Relaxed structures from a DFT study of interstitial Au at the Lomer edge dislocation in Si (Fd-3m)

They can include metastable forms and reference structures, such as a clean host or a free molecule. Learned potentials proposed many of the starting structures, and made any amorphous part.

The defect in the dipole's cell (AuSi560, net moment 1 μB), relaxed in r2SCAN:
561
Lattice="19.118 -19.3038 -1.9265 19.1181 19.3038 1.9234 0 0 15.3992" pbc="T T T"
Si 19.212 -17.246 -0.003
Si 21.227 -15.862 -0.004
Si 17.4 -15.842 -0.002
Si 15.891 -11.692 0
Si 19.631 -11.74 -0.003
Si 23.475 -11.726 -0.005
Si 12.126 -11.567 0.002
Si 25.455 -10.358 -0.005
Si 14.049 -10.302 0
Si 17.78 -10.327 -0.001
Si 21.553 -10.344 -0.004
Si 8.282 -6.477 0.001
Si 12.118 -6.477 0
Si 15.825 -6.316 -0.001
Si 19.527 -6.197 -0.003
Si 23.395 -6.167 -0.007
Si 31.344 -6.082 -0.04
Si 27.384 -6.015 0.002
Si 10.2 -5.24 0
Si 6.502 -5.026 0
Si 13.899 -5.026 0
Si 17.573 -4.817 -0.001
Si 21.388 -4.803 -0.001
Si 33.394 -4.752 -0.015
Si 25.29 -4.742 -0.015
Si 29.421 -4.629 -0.048
Si 9.008 -1.245 -0.001
Si 11.387 -1.246 0
Si 5.428 -0.763 -0.002
Si 14.962 -0.763 -0.002
Si 1.568 -0.707 -0.004
Si 18.814 -0.702 -0.003
Si 22.66 -0.659 -0.009
Si 35.95 -0.666 -0.011
Si 32.039 -0.559 -0.005
Au 28.694 -1.264 1.172
Si 18.873 -18.589 1.924
Si 17.585 -14.487 1.923
Si 21.403 -14.492 1.922
Si 19.536 -13.107 1.922
Si 23.403 -13.129 1.92
Si 15.821 -13.007 1.923
Si 10.198 -9.019 1.927
Si 14.05 -9.018 1.925
Si 17.781 -8.99 1.924
Si 21.552 -8.953 1.921
Si 25.456 -8.922 1.919
Si 29.324 -8.917 1.916
Si 8.268 -7.752 1.927
Si 12.128 -7.752 1.926
Si 15.892 -7.628 1.925
Si 19.624 -7.564 1.923
Si 23.47 -7.565 1.921
Si 27.387 -7.471 1.917
Si 10.2 -3.996 1.926
Si 6.6 -3.727 1.926
Si 13.799 -3.727 1.925
Si 17.362 -3.462 1.924
Si 21.151 -3.433 1.923
Si 24.988 -3.396 1.921
Si 33.664 -3.38 1.919
Si 29.796 -3.248 1.863
Si 8.515 -2.479 1.925
Si 11.883 -2.478 1.926
Si 5.014 -2.097 1.925
Si 15.384 -2.096 1.924
Si 19.153 -2.041 1.926
Si 22.968 -2.007 1.925
Si 35.687 -2.022 1.917
Si 31.837 -1.941 1.921
Si 26.417 -1.589 1.936
Si 7.946 1.9 1.923
Si 12.442 1.9 1.924
Si 3.95 2.026 1.923
Si 16.434 2.029 1.925
Si 20.281 2.064 1.927
Si 24.042 2.144 1.941
Si 34.535 2.099 1.919
Si 27.597 2.488 1.949
Si 30.98 2.451 1.941
Si 10.194 3.119 1.923
Si 6.053 3.349 1.922
Si 14.334 3.35 1.924
Si 18.271 3.448 1.926
Si 22.071 3.496 1.931
Si 25.674 3.733 1.932
Si 32.912 3.696 1.924
Si 29.304 3.982 1.931
Si 8.263 7.494 1.921
Si 12.133 7.491 1.92
Si 16.038 7.574 1.922
Si 19.872 7.574 1.926
Si 23.613 7.623 1.926
Si 27.381 7.739 1.927
Si 10.2 8.937 1.919
Si 14.064 8.937 1.918
Si 17.954 8.965 1.923
Si 21.725 8.985 1.924
Si 25.46 9.006 1.926
Si 29.314 9.004 1.925
Si 23.696 12.989 1.923
Si 16.151 13.125 1.912
Si 20.001 13.104 1.92
Si 18.146 14.496 1.919
Si 21.95 14.487 1.923
Si 19.213 -17.246 3.849
Si 21.227 -15.862 3.847
Si 17.4 -15.842 3.848
Si 15.891 -11.691 3.848
Si 19.631 -11.74 3.847
Si 23.475 -11.725 3.845
Si 25.454 -10.358 3.844
Si 17.78 -10.327 3.848
Si 21.553 -10.344 3.846
Si 19.523 -6.198 3.849
Si 23.387 -6.169 3.849
Si 27.368 -6.001 3.824
Si 31.312 -6.034 3.841
Si 17.571 -4.818 3.849
Si 21.382 -4.803 3.848
Si 33.386 -4.746 3.849
Si 29.368 -4.554 3.84
Si 14.963 -0.762 3.85
Si 35.939 -0.665 3.848
Si 32.013 -0.555 3.848
Si 7.556 0.549 3.849
Si 12.835 0.55 3.849
Si 3.621 0.673 3.849
Si 34.127 0.766 3.847
Si 30.486 1.19 3.845
Si 10.195 4.58 3.847
Si 6.177 4.748 3.847
Si 14.212 4.747 3.849
Si 33.01 5.005 3.847
Si 8.236 6.046 3.846
Si 12.155 6.045 3.847
Si 16.103 6.175 3.85
Si 21.732 10.319 3.85
Si 14.072 10.369 3.845
Si 17.965 10.351 3.849
Si 16.053 11.736 3.846
Si 19.891 11.742 3.848
Si 23.622 11.678 3.85
Si 12.152 11.82 3.84
Si 22.159 15.84 3.849
Si 18.378 15.858 3.847
Si 20.364 17.252 3.847
Si 12.127 -11.567 3.852
Si 10.197 -10.3 3.852
Si 14.049 -10.302 3.851
Si 8.282 -6.478 3.852
Si 12.117 -6.479 3.852
Si 15.823 -6.317 3.851
Si 10.2 -5.241 3.851
Si 6.502 -5.026 3.851
Si 13.898 -5.027 3.851
Si 25.277 -4.744 3.855
Si 9.007 -1.245 3.85
Si 11.387 -1.246 3.851
Si 5.426 -0.763 3.85
Si 1.564 -0.706 3.851
Si 18.817 -0.701 3.853
Si 22.666 -0.654 3.859
Si 26.484 -0.425 3.941
Si 16.764 0.677 3.852
Si 20.621 0.722 3.853
Si 24.409 0.849 3.905
Si 28.089 1.234 3.854
Si 18.099 4.816 3.852
Si 21.901 4.842 3.859
Si 25.597 5.028 3.86
Si 29.309 5.23 3.855
Si 19.957 6.213 3.853
Si 23.671 6.316 3.855
Si 27.389 6.466 3.853
Si 31.232 6.462 3.85
Si 25.464 10.289 3.851
Si 18.862 -18.591 5.772
Si 17.585 -14.487 5.772
Si 21.403 -14.491 5.771
Si 19.536 -13.107 5.772
Si 23.403 -13.128 5.77
Si 15.822 -13.006 5.773
Si 10.199 -9.021 5.778
Si 14.048 -9.021 5.778
Si 17.779 -8.993 5.775
Si 21.549 -8.956 5.772
Si 25.456 -8.916 5.764
Si 29.318 -8.911 5.763
Si 8.269 -7.753 5.778
Si 12.128 -7.753 5.777
Si 15.891 -7.63 5.777
Si 19.622 -7.566 5.774
Si 23.464 -7.568 5.772
Si 27.385 -7.456 5.756
Si 10.197 -3.994 5.775
Si 6.591 -3.724 5.776
Si 13.805 -3.725 5.776
Si 17.381 -3.461 5.774
Si 21.198 -3.434 5.774
Si 25.139 -3.336 5.77
Si 33.487 -3.342 5.77
Si 29.317 -3.08 5.752
Si 8.51 -2.478 5.775
Si 11.885 -2.479 5.776
Si 4.998 -2.097 5.775
Si 15.396 -2.096 5.774
Si 19.184 -2.047 5.775
Si 23.031 -2.011 5.775
Si 35.59 -2.018 5.77
Si 27.019 -1.879 5.765
Si 31.591 -1.894 5.77
Si 7.946 1.9 5.774
Si 12.443 1.9 5.774
Si 3.95 2.026 5.774
Si 16.434 2.029 5.777
Si 20.282 2.065 5.779
Si 34.535 2.098 5.772
Si 24.031 2.155 5.819
Si 30.99 2.446 5.765
Si 27.61 2.476 5.78
Si 10.194 3.119 5.773
Si 6.052 3.349 5.773
Si 14.334 3.351 5.776
Si 18.272 3.446 5.777
Si 22.065 3.504 5.797
Si 25.685 3.722 5.782
Si 32.914 3.699 5.769
Si 29.311 3.976 5.774
Si 8.262 7.495 5.77
Si 12.132 7.493 5.771
Si 16.037 7.575 5.774
Si 19.872 7.574 5.779
Si 23.612 7.626 5.78
Si 27.383 7.741 5.778
Si 10.199 8.938 5.769
Si 14.062 8.939 5.772
Si 17.954 8.965 5.776
Si 21.724 8.987 5.777
Si 25.46 9.006 5.777
Si 23.695 12.988 5.776
Si 16.144 13.128 5.778
Si 19.999 13.105 5.776
Si 18.142 14.496 5.774
Si 21.948 14.487 5.774
Si 19.21 -17.247 7.696
Si 21.225 -15.862 7.696
Si 17.397 -15.844 7.696
Si 15.888 -11.697 7.702
Si 19.631 -11.74 7.697
Si 23.476 -11.723 7.693
Si 12.125 -11.575 7.706
Si 25.455 -10.353 7.691
Si 14.047 -10.307 7.703
Si 17.777 -10.33 7.7
Si 21.552 -10.344 7.696
Si 8.279 -6.476 7.702
Si 12.117 -6.477 7.701
Si 15.824 -6.315 7.7
Si 19.525 -6.198 7.698
Si 23.39 -6.163 7.695
Si 27.351 -6.018 7.688
Si 31.278 -6.021 7.685
Si 10.198 -5.24 7.7
Si 6.498 -5.025 7.701
Si 13.898 -5.027 7.7
Si 17.574 -4.818 7.698
Si 21.386 -4.806 7.697
Si 25.28 -4.735 7.693
Si 33.348 -4.737 7.693
Si 29.311 -4.552 7.68
Si 9.007 -1.244 7.699
Si 11.387 -1.245 7.7
Si 5.421 -0.764 7.699
Si 14.971 -0.764 7.699
Si 1.553 -0.707 7.699
Si 18.835 -0.705 7.7
Si 22.701 -0.661 7.699
Si 35.918 -0.666 7.696
Si 26.638 -0.537 7.699
Si 31.973 -0.546 7.697
Si 7.553 0.548 7.698
Si 12.839 0.548 7.699
Si 3.615 0.671 7.698
Si 16.774 0.674 7.7
Si 20.642 0.717 7.7
Si 24.501 0.778 7.705
Si 34.108 0.764 7.695
Si 28.113 1.237 7.7
Si 30.497 1.229 7.701
Si 10.195 4.581 7.697
Si 6.176 4.748 7.697
Si 14.211 4.749 7.7
Si 18.1 4.816 7.701
Si 21.899 4.845 7.717
Si 25.604 5.024 7.705
Si 33.012 5.005 7.695
Si 29.314 5.223 7.701
Si 8.236 6.047 7.696
Si 12.154 6.046 7.697
Si 16.103 6.175 7.7
Si 19.955 6.216 7.708
Si 23.675 6.312 7.704
Si 27.394 6.463 7.702
Si 31.233 6.46 7.7
Si 21.733 10.319 7.703
Si 25.465 10.288 7.703
Si 14.068 10.372 7.697
Si 17.963 10.352 7.701
Si 16.051 11.734 7.701
Si 19.891 11.74 7.702
Si 23.623 11.677 7.702
Si 12.148 11.825 7.693
Si 22.132 15.844 7.699
Si 18.311 15.869 7.698
Si 20.325 17.253 7.697
Si 18.863 -18.591 9.62
Si 17.587 -14.486 9.619
Si 21.404 -14.49 9.62
Si 19.536 -13.106 9.62
Si 23.404 -13.126 9.619
Si 15.819 -13.01 9.629
Si 10.198 -9.019 9.627
Si 14.049 -9.018 9.626
Si 17.78 -8.992 9.624
Si 21.551 -8.954 9.621
Si 25.453 -8.921 9.619
Si 29.315 -8.913 9.616
Si 8.268 -7.751 9.626
Si 12.128 -7.752 9.626
Si 15.892 -7.629 9.625
Si 19.623 -7.566 9.622
Si 23.467 -7.564 9.62
Si 27.379 -7.466 9.616
Si 10.197 -3.994 9.625
Si 6.59 -3.723 9.625
Si 13.806 -3.724 9.625
Si 17.384 -3.46 9.623
Si 21.205 -3.435 9.622
Si 25.15 -3.34 9.619
Si 33.475 -3.341 9.619
Si 29.314 -3.101 9.614
Si 8.51 -2.478 9.624
Si 11.886 -2.479 9.625
Si 4.996 -2.097 9.624
Si 15.399 -2.097 9.623
Si 19.189 -2.049 9.624
Si 23.044 -2.017 9.622
Si 35.582 -2.02 9.619
Si 27.043 -1.892 9.619
Si 31.578 -1.898 9.619
Si 7.945 1.9 9.622
Si 12.445 1.899 9.623
Si 3.948 2.026 9.623
Si 16.44 2.027 9.624
Si 20.293 2.06 9.623
Si 24.083 2.108 9.625
Si 34.53 2.097 9.619
Si 27.615 2.47 9.626
Si 30.999 2.463 9.626
Si 10.195 3.118 9.621
Si 6.051 3.349 9.621
Si 14.337 3.349 9.623
Si 18.28 3.442 9.623
Si 22.097 3.472 9.626
Si 25.694 3.717 9.628
Si 32.922 3.709 9.625
Si 29.31 3.978 9.629
Si 8.261 7.496 9.619
Si 12.129 7.496 9.62
Si 16.035 7.576 9.623
Si 19.866 7.584 9.625
Si 23.618 7.621 9.63
Si 27.388 7.735 9.629
Si 10.196 8.943 9.617
Si 14.06 8.941 9.621
Si 17.949 8.969 9.625
Si 21.728 8.983 9.628
Si 25.465 9.002 9.628
Si 29.317 9.002 9.627
Si 23.689 12.992 9.625
Si 16.121 13.14 9.622
Si 19.986 13.11 9.624
Si 18.123 14.499 9.622
Si 21.938 14.488 9.623
Si 19.215 -17.245 11.544
Si 21.229 -15.861 11.544
Si 17.404 -15.839 11.542
Si 19.631 -11.741 11.546
Si 23.476 -11.724 11.545
Si 25.456 -10.356 11.545
Si 17.78 -10.328 11.549
Si 21.553 -10.345 11.545
Si 15.825 -6.315 11.549
Si 19.525 -6.197 11.547
Si 23.391 -6.164 11.545
Si 27.354 -6.02 11.544
Si 31.284 -6.027 11.54
Si 10.198 -5.24 11.55
Si 6.498 -5.025 11.549
Si 13.899 -5.026 11.549
Si 17.574 -4.818 11.548
Si 21.387 -4.806 11.547
Si 25.283 -4.737 11.544
Si 33.35 -4.738 11.543
Si 29.317 -4.556 11.544
Si 9.007 -1.244 11.549
Si 11.388 -1.245 11.549
Si 5.421 -0.764 11.548
Si 14.971 -0.763 11.547
Si 1.554 -0.707 11.547
Si 18.834 -0.705 11.548
Si 22.699 -0.662 11.545
Si 35.92 -0.666 11.542
Si 31.977 -0.552 11.545
Si 26.636 -0.543 11.541
Si 7.554 0.548 11.547
Si 12.838 0.549 11.548
Si 3.616 0.672 11.547
Si 16.774 0.674 11.548
Si 20.641 0.717 11.548
Si 24.5 0.776 11.547
Si 34.11 0.764 11.543
Si 28.118 1.223 11.544
Si 30.501 1.223 11.548
Si 10.195 4.58 11.545
Si 6.177 4.748 11.546
Si 14.211 4.747 11.546
Si 18.102 4.812 11.545
Si 21.898 4.847 11.533
Si 8.236 6.046 11.544
Si 12.154 6.045 11.544
Si 16.107 6.169 11.544
Si 19.955 6.216 11.541
Si 21.729 10.321 11.549
Si 14.06 10.378 11.542
Si 17.957 10.356 11.549
Si 16.042 11.741 11.546
Si 19.885 11.743 11.548
Si 23.62 11.678 11.549
Si 12.134 11.835 11.539
Si 22.128 15.844 11.548
Si 18.305 15.869 11.547
Si 20.321 17.252 11.547
Si 15.891 -11.692 11.551
Si 12.126 -11.569 11.552
Si 14.049 -10.303 11.55
Si 8.28 -6.476 11.551
Si 12.117 -6.477 11.55
Si 25.612 5.013 11.557
Si 33.009 4.999 11.559
Si 29.311 5.209 11.563
Si 23.682 6.304 11.554
Si 27.397 6.458 11.556
Si 31.23 6.452 11.556
Si 25.463 10.29 11.55
Si 24.02 2.163 13.424
Si 18.879 -18.588 13.469
Si 17.585 -14.488 13.471
Si 21.403 -14.492 13.471
Si 19.536 -13.107 13.471
Si 23.403 -13.128 13.47
Si 15.821 -13.008 13.475
Si 10.198 -9.019 13.476
Si 14.05 -9.018 13.474
Si 17.781 -8.99 13.473
Si 21.552 -8.955 13.47
Si 25.459 -8.92 13.471
Si 29.324 -8.919 13.465
Si 8.269 -7.752 13.475
Si 12.128 -7.753 13.475
Si 15.892 -7.629 13.474
Si 19.624 -7.565 13.472
Si 23.469 -7.567 13.469
Si 27.39 -7.465 13.472
Si 10.198 -3.994 13.475
Si 6.591 -3.724 13.474
Si 13.805 -3.725 13.474
Si 17.381 -3.46 13.472
Si 21.197 -3.435 13.472
Si 25.135 -3.34 13.467
Si 33.493 -3.344 13.468
Si 29.327 -3.097 13.486
Si 8.511 -2.478 13.473
Si 11.885 -2.479 13.474
Si 4.999 -2.097 13.473
Si 15.396 -2.096 13.473
Si 19.183 -2.047 13.474
Si 23.03 -2.011 13.471
Si 35.595 -2.019 13.467
Si 27.009 -1.879 13.479
Si 31.595 -1.898 13.472
Si 7.946 1.9 13.472
Si 12.443 1.9 13.472
Si 3.951 2.026 13.471
Si 16.433 2.029 13.471
Si 20.282 2.063 13.47
Si 34.543 2.1 13.464
Si 27.619 2.443 13.475
Si 30.987 2.428 13.493
Si 10.195 3.119 13.471
Si 6.053 3.35 13.471
Si 14.333 3.351 13.471
Si 18.272 3.445 13.472
Si 22.058 3.513 13.456
Si 25.696 3.705 13.483
Si 32.912 3.689 13.485
Si 29.31 3.958 13.496
Si 8.262 7.494 13.469
Si 12.132 7.491 13.467
Si 16.041 7.569 13.465
Si 19.874 7.572 13.471
Si 23.614 7.623 13.473
Si 27.383 7.739 13.476
Si 10.198 8.937 13.467
Si 14.067 8.93 13.458
Si 17.955 8.961 13.469
Si 21.726 8.984 13.472
Si 25.461 9.005 13.474
Si 29.315 9.004 13.475
Si 23.69 12.991 13.473
Si 16.123 13.14 13.47
Si 19.988 13.109 13.472
Si 18.125 14.498 13.471
Si 21.939 14.487 13.472
Si 26.402 -0.429 15.304
Si 7.557 0.549 15.397
Si 12.834 0.55 15.398
Si 3.623 0.673 15.397
Si 16.762 0.677 15.397
Si 20.617 0.722 15.4
Si 34.144 0.771 15.386
Si 24.366 0.885 15.355
Si 28.08 1.223 15.447
Si 30.503 1.176 15.438
Si 10.195 4.58 15.396
Si 6.177 4.748 15.396
Si 14.212 4.747 15.397
Si 18.1 4.815 15.398
Si 21.903 4.84 15.399
Si 25.6 5.022 15.399
Si 33.009 5.004 15.402
Si 29.308 5.226 15.406
Si 8.236 6.046 15.395
Si 12.155 6.045 15.395
Si 16.104 6.174 15.395
Si 19.957 6.212 15.399
Si 23.674 6.312 15.398
Si 27.389 6.464 15.401
Si 31.231 6.459 15.4
Si 17.968 10.347 15.393
Si 21.734 10.318 15.397
Si 25.464 10.289 15.399
Si 14.082 10.354 15.379
Si 16.056 11.729 15.388
Si 19.893 11.74 15.395
Si 23.623 11.678 15.397
Si 12.167 11.796 15.368
Si 22.134 15.844 15.397
Si 18.314 15.868 15.395
Si 20.328 17.253 15.395
